First-principles data

We ran HISS on regular O site near the interface between amorphous InGaZnO4 and amorphous SiO2 on top of it (2.2 Å into the amorphous InGaZnO4 from interface 1, total charge +1, reaction: O-H → H on another O, sought towards the channel's middle) (remark: one path at one site in one model; the products have a lower arrangement; not checked against measurements) and found that its reverse barrier is 0.51 eV and its reaction energy (final less initial state) is 0.16 eV.

We ran RPBE//r²SCAN+rVV10 on the etch step *Al + *OH + HBr(g) → *Al-Br + H2O(g) (HBr turning OH into H2O) on AlN(0001) with 3 OH + 1 H2O per four top-layer Al atoms, one on each (1.00 nm² supercell) (remark: not checked against measurements; a higher saddle may lie on the way; other bonds change too; the polar slab has an unscreened field; the saddle covers only a later part of the step; the saddle covers only part of the step; the saddle may be that of another motion; the surface is metastable, as it has a lower form) and found that its reverse barrier (from the adsorbed products) is -0.32 eV.

When the reaction CH3* + H* → CH2* + H2(g) (elimination from an adsorbed fragment; the group's H leaves with the other site's H) at two bonded surface atoms (Ga-CH3 and N-H) on otherwise clean GaN(10-10) (1.32 nm² cell) is calculated with ωB97M-V//r²SCAN+rVV10 (remark: not checked against measurements; other bonds change too), the reverse barrier (from the adsorbed products) is 2.24 eV.

When the etch step (*Ge)2(*SiH)SiF + HF(g) + H2O(g) → (*Ge)(*SiH)SiF2 + *GeH + H2O(g) (HF breaking the Si-Ge back bond, with H2O as the proton's relay; Ge in place of two of the site's Si neighbours) on Si(100)-(2×1) slab fully H-capped at the dimers, one H per dimer atom (surface unit cell of 1.18 nm²) is calculated with ωB97M-V//r²SCAN+rVV10 (remark: r2SCAN+rVV10 missed its lab check on barriers; a higher saddle may lie on the way; the saddle covers only a later part of the step; the saddle covers only part of the step), the reverse barrier (from the adsorbed products) is 1.49 eV.

When an N dangling bond (backed by two Si) near the interface of Si3N4 on Si(001) (4.3 Å into the amorphous Si3N4 from interface 2, total charge 0, reaction: N• + H2 → N-H + H) is calculated with HSE06 hybrid DFT (remark: one path at one site in one model; not checked against measurements), the reverse barrier is 0.74 eV.

We ran HSE06-D3(BJ)//r²SCAN+rVV10 on the etch step (*N)2(*NH)SiCl + H2O(g) → (*N)2SiCl(OH)···*NH2 (H2O adding across the Si-N back bond (to *NH)) on β-phase Si3N4 (0001) surface functionalized with NH2 at 6.0 groups/nm² and NH at 6.0 groups/nm² (1.50 nm² supercell) (remark: r2SCAN+rVV10 missed its lab check on barriers; other bonds change too; the product isn't quite the equation's) and found that its reverse barrier is 2.50 eV.

When the reaction SiH2Cl* + H* → SiH2* + HCl(g) (elimination from an adsorbed fragment; the group's Cl leaves with the other site's H) at neighbouring atoms of two dimers in one row (Ge-SiH2Cl and Ge-H) on otherwise H-covered Ge(001)-2×1 (2.56 nm² cell) is calculated with HSE06-D3(BJ)//r²SCAN+rVV10 with a ωB97M-V cluster correction (remark: not checked against measurements; the path's product lies well above the lowest), the reverse barrier (from the adsorbed products) is 0.08 eV and the overall barrier (largest rise from any state to a later one, desorption included) is 3.14 eV.

We ran ωB97M-V//r²SCAN+rVV10 with a CCSD(T) cluster correction on the reaction O-Mo(NMe2)3* + H2O → O-Mo(NMe2)2(OH)* + HNMe2 (co-reactant's ligand exchange; following O-H* + Mo(NMe2)4 → O-Mo(NMe2)3* + HNMe2; the grafted Mo is bonded to one O of the surface) on hydroxylated (101) surface of α-cristobalite SiO2, 4.9 OH nm⁻², all single silanols (surface cell area 1.63 nm²) (remark: r2SCAN+rVV10 missed its lab check on barriers; a lower path may exist; a structure isn't fully relaxed) and found that its reverse barrier (from the adsorbed products) is 0.45 eV and its overall barrier (largest rise from any state to a later one, desorption included) is 1.04 eV.

We ran HSE06-D3(BJ)//r²SCAN+rVV10 on the reaction O-H* + HfCl4 → O-HfCl3* + HCl (first ligand exchange) on hydroxylated α-Al2O3(0001), with 15.3 bridging OH per nm² (1.37 nm² cell) (remark: r2SCAN+rVV10 missed its lab check on barriers; other bonds change too) and found that its reverse barrier (from the adsorbed products) is 0.95 eV.

We ran r²SCAN+rVV10 on a regular Si-O bond near the interface of SiO2 on Si(001) (0.7 Å into the amorphous SiO2 from interface 1, total charge 0, reaction: among the atoms of Si-O + H2O, a step that breaks O-H and forms Si-O and O-H) (remark: one path at one site in one model; a more direct path may be much lower; not checked against measurements) and found that its reverse barrier is 0.36 eV.

We ran HSE06-D3(BJ)//r²SCAN+rVV10 on the reaction NH3(g) → NH2* + H* (dissociative adsorption; NH2 goes to the Al atom and H to the N atom) at two bonded surface atoms (bare Al and bare N) on clean GaN (10-10) facet (surface cell area 1.32 nm²) (remark: r2SCAN+rVV10 missed its lab check on barriers; a state may be no true minimum) and found that its reverse barrier is 1.16 eV.

We ran HISS on a dangling bond on a Si atom bound to one other Si and two O atoms in the vicinity of the SiO2 interface on (110) Si0.75Ge0.25 pseudomorphic to Si (1.4 Å into the amorphous SiO2 from interface 1, total charge -1, reaction: Si-H + H in a bond of the channel → bare Si + H2) (remark: one path at one site in one model; the bonds that change differ from those named; the products have a lower arrangement; the same calculation in HSE06 missed its lab check) and found that its reverse barrier is 0.77 eV and its reaction energy (final less initial state) is 1.64 eV.